* ordered In0.75Ga0.25S (Cm): HSE06+D3(BJ) computed band-gap energy 1.75 eV
* AlPbTi6 (P-3m1): HSE computed band-gap energy 0.00 eV